First-principles data

| Crystal | Space group | System | Theory | Remark | Result |
|---|---|---|---|---|---|
| InAl3GaSb5 | Cm, No. 8 | - | GGA-PBEsol | - | hole effective mass (harmonic mean over directions) 0.119 mₑ; Γ-point frequency of the computational cell's topmost phonon branch 313.3 cm-1; median of the optical transition energies 3.225 eV; InAl4Sb5–InGa4Sb5 mixing energy (Imm2 endmembers as reference) 1.560 meV per atom |
| CdHgTe2 | Pmn21 | - | r²SCAN | - | cell volume per atom 37.2 A^3/atom |
| Ga3BNAs3 | P1, No. 1 | neutral interstitial H, 32-atom cell | r²SCAN | - | maximum displacement of a host atom from its unrelaxed position 0.637 Å |
| Ti3Te | Pm-3m, No. 221 | (111) slab, 9.4 Å film | r2SCAN+SOC | - | mean density of states in a window of roughly ±0.2 eV centred on E_F 1.091 states/eV per atom |
| HfPd5Cu2 | I4/mmm, No. 139 | (100) slab, 8.0 Å film | PET-OMat-S (machine-learned potential) | - | γ_surf 1.65 J m-2 |
| Mg2CdHgTe4 | P3m1, No. 156 | (11-20) slab, 6.9 Å film | HISS | - | calculated electronic band gap 2.82 eV |
| InMn2GaO6 | R3, No. 146 | substitutional N on the O site (3-fold site), 1 in 24 | r²SCAN | - | cell spin magnetic moment 31 μ_B; largest on-site spin moment 4.096 μ_B |
| titanium trialuminide | P63/mmc, No. 194 | neutral Al antisite on the Ti site, 48-atom cell | optB88-vdW | - | mean density of states in a window of roughly ±0.4 eV centred on E_F 0.538 states/eV per atom |
| SrLaAu3 | Cmcm, No. 63 | (001) slab, 9.1 Å film | HSE | - | E_vac − E_F 3.12 eV |
| barium zincate | Pna21, No. 33 | (100) slab, 9.5 Å film | r2SCAN+D3(BJ) | - | conduction band minimum below the vacuum level 0.73 eV |
| Cu4Zn3 | I4/mmm, No. 139 | - | r²SCAN | - | cell parameter a 2.966 Å; c 19.68 Å |
| ZrAuAl2 | P4/mmm, No. 123 | - | rMS-RPBEl | - | mean density of states in a window of roughly ±0.4 eV centred on E_F 0.392 states/eV per atom |
| TiAlN2 | I-42d, No. 122 | neutral Ti antisite on the Al site, 32-atom cell, from the pure elements | PET-MAD-S 1.6 (machine-learned potential) | - | energy of formation -0.68 eV |
| Pd5In2Ge | Pbam | - | rev-vdW-DF2 | - | mean density of states in a window of roughly ±0.4 eV centred on E_F 0.369 states/eV per atom |
| Fe3Co2 | P4/mmm | (101) surface, 11.0 Å film | GGA-PBEsol | - | average nearest-neighbour interatomic distance 2.386 Å; film thickness measured between the outermost atomic centers 10.28 Å; minimum interatomic distance 2.322 Å |
| V3Cr2 | I4/mmm, No. 139 | (001) slab, 21.8 Å film | BEEF-vdW | - | γ_surf 2.73 J m-2 |
| Ta2W3Si10 | C2/m, No. 12 | - | HSE | doubtful: it includes the strain energy of another functional's geometry | formation energy per atom -0.39 eV/atom |
| Mg2Ir5CuB2 | P4/mbm, No. 127 | substitutional Zn on the Ir site (4-fold site), 1 in 20 | HSE | doubtful | energy of substitution 1.10 eV |
| AgAuCuSn | - | (010) film, about 9 Å thick (on the ordered crystal's own axes) | HSE | - | calculated electronic band gap 0.00 eV |
| MgCd3Se2Te2 | Amm2, No. 38 | substitutional Bi on the Se site, 1 in 8 | GGA-PBEsol | - | cell spin magnetic moment 0.999 μ_B; largest on-site spin moment 0.250 μ_B |
| ZrCoC | P-62m | (10-10) surface, 15.4 Å film | GGA-PBEsol | - | γ_surf 2.55 J m-2 |
| barium disilicide | P6/mmm, No. 191 | - | HSE | - | mean density of states in a window of roughly ±0.4 eV centred on E_F 0.470 states/eV per atom |
| BaSrBiF2 | I4mm, No. 107 | (100) slab, 4.1 Å film | GGA-PBEsol | doubtful | E_vac − E_F 3.50 eV |
| LaRh6Se8 | R-3 | neutral Se vacancy (3-fold site), 30-atom cell | r2SCAN+SOC | - | mean density of states in a window of roughly ±0.4 eV centred on E_F 0.490 states/eV per atom |
| YNi4InAl2 | C2/m, No. 12 | - | PBEsol+DMFT | - | largest paramagnetic-state d-shell local moment at long times 0.057 μ_B; max. instantaneous d moment 0.963 μ_B; QP mass enhancement 1.176 |
| AgIn8 | I4/mmm, No. 139 | (110) slab, 13.9 Å film | HSE | - | calculated electronic band gap 0.00 eV |
| CaSb | R3m, No. 160 | (11-20) slab, 4.8 Å film | r²SCAN | - | average nearest-neighbour interatomic distance 2.969 Å; film thickness measured between the outermost atomic centers 2.989 Å; minimum interatomic distance 2.923 Å |
| kesterite-type copper zinc tin sulfide | - | substitutional Sc on the Sn site, 1 in 4 | r²SCAN | - | calculated maximum gap around the Fermi energy 0.698 eV; calculated gap between the highest occupied and lowest unoccupied levels 0.000 eV |
| PtNiS4 | P2/m, No. 10 | 2D sheet, 2 layers | r2SCAN+D3(BJ) | - | ionization energy 5.84 eV |
| Sr2MgZn | Fm-3m, No. 225 | - | HSE | - | mean density of states in a window of roughly ±0.2 eV centred on E_F 0.681 states/eV per atom; average band velocity magnitude at E_F 5.753 10⁵ m/s |
| La3Pd2CuIn3 | P-62m | (10-10) surface, 6.6 Å film | HSE | - | calculated electronic band gap 0.00 eV |
| Rh2CoAl | Fm-3m, No. 225 | (110) slab, 4.2 Å film | GGA-PBEsol | - | γ_surf 2.20 J m-2 |